Calculated properties

Formula  Symmetry  System  Theory  Remark  Result
OsAl  Pm-3m  free-standing 0.45 nm thick (100) film, 3 atomic layers, both faces Al-terminated  r2SCAN meta-GGA  the relaxation wasn't fully converged; magnetic here, unlike the bulk, perhaps spuriously  largest atomic magnetic moment 0.17 μB; lowest atomic magnetic moment (negative if opposed to the largest) 0.04 μB; net sum of the atomic magnetic moments (per 3-atom cell) 0.25 μB
Co  Fm-3m, #225  free-standing 0.99 nm diameter [110] nanowire, 18-atom repeat unit  DFT (PBEsol)  a lower magnetic state may have been missed  largest atomic magnetic moment 1.80 μB; lowest atomic magnetic moment (negative if opposed to the largest) 1.62 μB; net sum of the atomic magnetic moments (per 18-atom cell) 30.62 μB
ScAl  Pm-3m, #221  free-standing 0.77 nm diameter [111] nanowire, 14 atoms per unit cell, composition Al7Sc7  r2SCAN meta-GGA  partly reconstructed from the ideal cut; magnetic here, unlike the bulk, perhaps spuriously  largest atomic magnetic moment 0.51 μB; lowest atomic magnetic moment (negative if opposed to the largest) -0.50 μB; net sum of the atomic magnetic moments (per 14-atom cell) 0.33 μB
Ga2O3  C2/m, #12  cleavage on the (101) plane, β-gallia structure, lattice parameters b < c < a, monoclinic angle 104°, corrugated surfaces interpenetrating by 1.27 Å, gallium termination on each  r2SCAN meta-GGA  this cut was chosen for its relaxed work, and a flat one may break fewer bonds  largest atomic magnetic moment (at a rigid opening of 2.6 Å) 0.25 μB; largest atomic magnetic moment (at a rigid opening of 3.6 Å) 0.30 μB; largest atomic magnetic moment (rigidly separated, far apart) 0.32 μB
SiC  P6_3mc, #186  cleavage on the (0001) plane, wurtzite phase, 1.90 Å gap between atomic planes at the cut, one surface ending in Si, the other in C  r2SCAN meta-GGA  -  largest atomic magnetic moment (at a rigid opening of 1.4 Å) 0.29 μB; largest atomic magnetic moment (at a rigid opening of 1.9 Å) 0.39 μB; largest atomic magnetic moment (at a rigid opening of 2.6 Å) 0.43 μB; largest atomic magnetic moment (at a rigid opening of 3.6 Å) 0.44 μB
Ti  P63/mmc  free-standing 0.42 nm diameter [10-10] nanowire, 4 atoms per repeat  PBEsol on rescaled r2SCAN geometries  -  largest atomic magnetic moment 1.02 μB; net sum of the atomic magnetic moments (per 4-atom cell) 4.08 μB
Nb3Al  Pm-3n, #223  free-standing 0.2 nm thick (100) film, 1-atomic-layer film, both surfaces terminated by mixed Al/Nb  r2SCAN meta-GGA  magnetic here, unlike the bulk, perhaps spuriously; functionals differ widely on its moments; another spin state competes  largest atomic magnetic moment 0.96 μB; lowest atomic magnetic moment (negative if opposed to the largest) -0.01 μB; net sum of the atomic magnetic moments (per 3-atom cell) 0.96 μB
Ni  Fm-3m, #225  free-standing 0.2 nm thick (111) film, 1 monolayer  r2SCAN on rescaled PBEsol geometries  -  largest atomic magnetic moment 1.03 μB; net sum of the atomic magnetic moments (per 1-atom cell) 1.03 μB
CoSi  P2_13, #198  free-standing 1.1 nm thick (100) film, 20-atomic-layer slab, both surfaces Co/Si-terminated and cut 0.87 Å above the next Co/Si layer, ordered Cl adlayer on the top surface at 5.2 atoms/nm²  r2SCAN meta-GGA  magnetic here, unlike the bulk, perhaps spuriously; functionals differ widely on its moments  largest atomic magnetic moment 0.88 μB; lowest atomic magnetic moment (negative if opposed to the largest) -0.53 μB; net sum of the atomic magnetic moments (per 21-atom cell) 0.00 μB
ZrN  Fm-3m, #225  free-standing 3.04 nm thick (111) film, 23 atomic planes, top and bottom surfaces terminated by zirconium  r2SCAN meta-GGA  magnetic here, unlike the bulk, perhaps spuriously; functionals differ widely on its moments  largest atomic magnetic moment 0.31 μB; lowest atomic magnetic moment (negative if opposed to the largest) -0.31 μB; net sum of the atomic magnetic moments (per 23-atom cell) 0.00 μB
Ta2Si  I4/mcm  free-standing 0.29 nm thick (110) film, 3 atomic layers, both faces Ta-terminated and cut 0.75 Å above the next Si layer  PBEsol on rescaled r2SCAN geometries  the relaxation wasn't fully converged; functionals differ widely on its moments  largest atomic magnetic moment 0.00 μB
InAs  F-43m, #216  cleavage on the (111) plane, interlayer spacing 2.65 Å at the cut, In termination on one face and As on the other  r2SCAN meta-GGA  may depend on the slab's thickness  largest atomic magnetic moment (rigidly separated, far apart) 0.32 μB